| Compound | System | Theory | Remark | Result |
|---|---|---|---|---|
| freestanding (001)-oriented Hf0.5Zr0.5O2 thin film 6 cation layers thick, cut from the ferroelectric orthorhombic Pca2_1 phase | P ∥ c, Hf/Zr layer-ordered, 1×2 supercell, passivated by 2 OH⁻ on the +P face and 2 H⁺ on the −P face, 2 Gd_Hf + 1 V_O per 53 Å², dopants in the central layers | r²SCAN+rVV10 | not checked against measurements; the doped film is only metastable | mean bond-vector displacement upon doping in cation plane 1, counted from the positive polarization face 0.04 Å; mean bond-vector displacement upon doping in cation plane 2, counted from the positive polarization face 0.05 Å; mean bond-vector displacement upon doping in cation plane 3, counted from the positive polarization face 0.18 Å; mean bond-vector displacement upon doping in cation plane 4, counted from the positive polarization face 0.38 Å; mean bond-vector displacement upon doping in cation plane 5, counted from the positive polarization face 0.36 Å; mean bond-vector displacement upon doping in cation plane 6, counted from the positive polarization face 0.18 Å |
| free-standing rutile (P42/mnm) GeO2(110) slab with 6 cation layers | (2×1) supercell, clean surfaces, 2 N_O + 1 V_O per 36 Å², dopants in the outermost cation layer | r²SCAN+rVV10 | not checked against measurements | mean bond-vector displacement upon doping in cation plane 1 from the face nearest the dopants 0.39 Å; mean bond-vector displacement upon doping in cation plane 2 from the face nearest the dopants 0.06 Å; mean bond-vector displacement upon doping in cation plane 3 from the face nearest the dopants 0.02 Å; mean bond-vector displacement upon doping in cation plane 4 from the face nearest the dopants 0.01 Å; mean bond-vector displacement upon doping in cation plane 5 from the face nearest the dopants 0.00 Å; mean bond-vector displacement upon doping in cation plane 6 from the face nearest the dopants 0.00 Å |